At the HSEsol level, CsNa<sub>2</sub>Sb (space group R-3m, No. 166) shows a theoretical smallest valence-to-conduction band gap at the same k-point of 0.875 eV and a hole effective mass (harmonic mean over directions) of 0.302 m0.
According to r²SCAN, Ni<sub>6</sub>SiTi (space group P4/mmm, No. 123) (in the unit cell of VNi<sub>6</sub>Si) has an electronic DOS in a window of about ±0.2 eV centered on the Fermi energy of 0.392 states/eV per atom.
At the PBEsol level, Au<sub>2</sub>Ge<sub>2</sub>Np (space group I4/mmm, No. 139) (remark: not the ground state) shows a cell volume per atom of 19.2 Å³/atom.
At the r²SCAN level, BaAl2Mn2O8 (space group P-3) shows a density of 3.485 g cm⁻³, an average nearest-neighbour interatomic distance of 1.830 Å, a cell parameter a of 5.354 Å, a c-axis lattice parameter of 8.237 Å and an average distance from the Mn site to its 4 nearest neighbors of 1.773 Å.
According to PBEsol, Mn4Co8SnPb3 (space group Pm-3m) (+1.6% uniaxial strain along [001], other dimensions held) has a net magnetic moment μ of 1.27 μ_B/atom.
At the HSE06 level, HfN<sub>3</sub>Ti<sub>2</sub> (space group P2<sub>1</sub>/m, No. 11) shows a theoretical bandgap energy of 0.00 eV.
According to r²SCAN, GaAlPSb (space group P3m1) has a cell parameter a of 4.101 Å, a c-axis lattice parameter of 6.792 Å, a density of 4.187 g cm⁻³ and an average nearest-neighbour interatomic distance of 2.454 Å.
At the HSE06 level, CaNSbSr<sub>2</sub> (space group Imma, No. 74) shows a conduction-band effective mass of 0.17 m0.
At the PBEsol level, Co<sub>4</sub>NbTi<sub>5</sub> (space group P4/mmm, No. 123) shows a cell volume per atom of 13.4 Å³/atom.
At the PBEsol level, Ga<sub>3</sub>In<sub>3</sub>PSb<sub>5</sub> (space group Pmm2, No. 25) (-3.6% biaxial strain parallel to (001), zero out-of-plane strain) shows an electronic DOS in a window of about ±0.4 eV centered on the Fermi energy of 0.386 states/eV per atom and an average of the two in-plane principal stresses (tension taken as positive) of -6.266 GPa.
At the LDA level, Ag<sub>5</sub>BrF<sub>4</sub> (space group I4/m, No. 87) (remark: doubtful: it includes the strain energy of another functional's geometry) shows an enthalpy of formation of -0.83 eV per atom.
At the PBEsol level, Zr2V4TaMoGe4 (space group I4mm) (on the lattice of Zr2Ti4TaMoGe4) shows an incompressibility of 138 GPa.
At the HSE06 level, PtAgRu6 (space group P4/mmm) shows a theoretical bandgap energy of 0.00 eV.
According to PBE+U, FeMo<sub>2</sub>O<sub>8</sub>Tl (space group P-3m1, No. 164) has a cell volume per atom of 18.2 Å³/atom.
At the N12 level, AuRhV (space group I4mm, No. 107) (in the unit cell of NbRhAu) shows a net magnetic moment μ of 0.04 μ_B/atom.
At the PBEsol level, TiMnRh2 (space group P4/mmm) (remark: not the ground state) shows a cell volume per atom of 13.8 Å³/atom.
According to PBEsol, Ti3C2 (space group P-3m1) has a theoretical bandgap energy of 0.00 eV.
According to MACE-MPA-0 (machine-learned potential), LiSe<sub>3</sub>ThTl (space group Cmcm, No. 63) (remark: without LO-TO splitting) has a highest optical phonon frequency at Γ of 377 cm^-1.
At the PBEsol level, PbZn4SSe4 (space group R3m) shows an enthalpy of formation of -0.43 eV per atom.
According to r²SCAN, La3In3Si (space group Imm2) has an enthalpy of formation of -0.66 eV per atom.
According to MACE-MPA-0 (machine-learned potential), Bi<sub>3</sub>NiRh<sub>4</sub>Sr<sub>2</sub> (space group P-4m2, No. 115) has a cell volume per atom of 22.5 Å³/atom.
At the PBEsol level, Fe6Si (space group R-3m) (spins ferromagnetic) shows a cell volume per atom of 10.7 Å³/atom.
According to vdW-DF-cx, Al<sub>4</sub>PtRh<sub>3</sub> (space group R-3m, No. 166) has an electronic DOS in a window of about ±0.2 eV centered on the Fermi energy of 0.652 states/eV per atom.
According to HSE06, O<sub>5</sub>Ta<sub>2</sub> (space group C2/m, No. 12) (-2.25% (010) biaxial strain) has a theoretical bandgap energy of 4.69 eV. In experiments on unstrained O5Ta2 (phase not stated), the band gap is 3.85 eV (crystalline).